First-principles data

r²SCAN+rVV10 predicts that the removal of one surface atom as RhBr3(g) on Br/Rh(100) with 13.9 Br atoms nm⁻² adsorbed on the originally clean surface (1.15 nm^2 surface supercell) (remark: not checked against measurements; a rebuilt layer, which a real surface needn't reach; an upper bound; its electronic state is in doubt; r2SCAN+rVV10's magnetism here may be an artefact) has a removal energy (at the easiest site found, with any ligands taken from the surface) of 4.50 eV.

rev-vdW-DF2//r²SCAN+rVV10 predicts that the removal of one surface atom as GeO(g) on initially bare Si0.5Ge0.5(100)-p(2×2) with buckled dimers after adsorption of 19.6 O per nm² (1.23 nm^2 surface supercell) (remark: not checked against measurements; a rebuilt layer, which a real surface needn't reach; an upper bound; one random arrangement of the alloy) has a removal energy (at the easiest site found, with any ligands taken from the surface) of 3.38 eV.

rev-vdW-DF2//r²SCAN+rVV10 gives the removal of one surface atom as GeF(g) on Ge(100)-(2×1), with one H on each dimer atom, after replacing 6.3 H per nm² by F (1.28 nm² cell) (remark: not checked against measurements; an upper bound) a removal energy (at the easiest site found, with any ligands taken from the surface) of 3.49 eV.

HSE06//r²SCAN+rVV10 gives the removal of one surface atom as GaBr(g) on initially bare GaAs(110), after adsorbing 5.9 Br per nm² (1.35 nm² cell) (remark: not checked against measurements; a rebuilt layer, which a real surface needn't reach; an upper bound) a removal energy (at the easiest site found, with any ligands taken from the surface) of 2.04 eV.

HSE06//r²SCAN+rVV10 predicts that the removal of one surface atom as CCl2(g) on initially bare diamond(100), with symmetric dimers (2×1), after adsorbing 7.9 HCl per nm² (1.01 nm^2 surface supercell) (remark: not checked against measurements; an upper bound; r2SCAN+rVV10's magnetism here may be an artefact) has a removal energy (at the easiest site found, with any ligands taken from the surface) of 9.39 eV.

HSE06//r²SCAN+rVV10 predicts that the removal of one surface atom as H2O(g) on hydroxylated α-Al2O3(1-102), with 4.1 terminal OH and 4.1 bridging OH per nm², after adsorbing 0.8 HF per nm² (1.22 nm^2 surface supercell) (remark: not checked against measurements; an upper bound; the starting surface has a lower form) has a removal energy (at the easiest site found, with any ligands taken from the surface) of 1.54 eV.

rev-vdW-DF2//r²SCAN+rVV10 gives the removal of one surface atom as ZrBr4(g) on OH-covered m-ZrO2(001) with 7.5 nm⁻² bridge-bonded OH, after one-for-one Br-for-OH exchange of 5.6 OH nm⁻² (1.07 nm^2 surface supercell) (remark: not checked against measurements; an upper bound) a removal energy (at the easiest site found, with any ligands taken from the surface) of 3.20 eV.

RPBE//r²SCAN+rVV10 predicts that the removal of one surface atom as AuCl(g) on Cl/Au(100) with 8.9 Cl atoms nm⁻² adsorbed on the originally clean surface (1.34 nm^2 surface supercell) (remark: not checked against measurements; a rebuilt layer, which a real surface needn't reach; an upper bound) has a removal energy (at the easiest site found, with any ligands taken from the surface) of 0.51 eV.

RPBE//r²SCAN+rVV10 gives the removal of one surface atom as ZrCl3(g) on initially clean ZrN(100) after adsorption of 14.3 Cl atoms per nm² (0.84 nm^2 surface supercell) (remark: not checked against measurements; a rebuilt layer, which a real surface needn't reach; an upper bound; its electronic state is in doubt; the slab may be too thin; this coverage is unstable against its neighbours, or a lower structure was missed) a removal energy (at the easiest site found, with any ligands taken from the surface) of 0.99 eV.

r²SCAN+rVV10 predicts that the removal of one surface atom as Mo(g) on Br/Mo(100) with 5.1 Br atoms nm⁻² adsorbed on the originally clean surface (0.79 nm^2 surface supercell) (remark: not checked against measurements; an upper bound; r2SCAN+rVV10's magnetism here may be an artefact) has a removal energy (at the easiest site found, with any ligands taken from the surface) of 6.39 eV.

rev-vdW-DF2//r²SCAN+rVV10 predicts that the removal of one surface atom as MgBr2(g) on initially bare MgO(100), after adsorbing 11.4 HBr per nm² (1.41 nm² cell) (remark: not checked against measurements; a rebuilt layer, which a real surface needn't reach; an upper bound) has a removal energy (at the easiest site found, with any ligands taken from the surface) of 2.03 eV.